Q: What does GGA-PBEsol give for TiNbO4 (P-4m2) (at 3 GPa)?
A: The net spin moment is 0.2 μ_B/atom.

Q: What does r²SCAN give for Pb2HgH6 (I4/mmm)?
A: The electronic density of states near the Fermi level (within about 0.2 eV) is 0.160 states/eV per atom.

Task: estimate the GGA-PBE result for InGaAl2N4 (P3m1) (+3% uniaxial strain along [0001]).
Answer: strain energy 10.33 meV atom⁻¹ and applied uniaxial stress (σ > 0 for tension) 9.200 GPa

Q: What does GGA-PBE give for a sheet of WNbS3Se (-1.5% uniaxial strain in its plane, at right angles to a shortest lattice vector)?
A: The lattice parameter along the a axis is 3.319 angstrom, the b is 5.651 angstrom, the average nearest-neighbor distance is 2.448 angstrom, the distance between the outermost atomic planes is 3.293 angstrom, the shortest bond length from Nb to its first coordination sphere is 2.450 angstrom and the longest Nb bond length in the first coordination shell is 2.594 angstrom.

Task: estimate the HSE06@PBE result for a sheet of ZrPtS2Se2 (+3.2% biaxial strain in its plane) (remark: doubtful).
Answer: electron affinity χ 5.1 eV

In the lab, unstrained TiO2 (rutile, P42/mnm) shows a static permittivity of 173 (single crystal, along the principal crystal axis).
Q: What does GGA-PBEsol give for rutile (TiO2) (-1.2% biaxial strain in the (001) plane) (remark: doubtful)?
A: The static relative permittivity is 276.

Task: estimate the SevenNet-0+D3(BJ) (machine-learned potential) result for NaBiO2 (R-3m) (+4.5% biaxial strain in the (10-10) plane, other dimensions held).
Answer: strain energy 25.84 meV atom⁻¹ and mean in-plane normal stress in the tension-positive convention 5.653 GPa

Measurements on unstrained WO3 (P21/c) find a smallest direct gap of 3.5 eV (direct optical gap, photoelectrochemical).
Q: What does HSE06@PBE give for WO3 (P-421m) (+1% uniaxial strain along [110])?
A: The calculated smallest direct gap is 3.002 eV.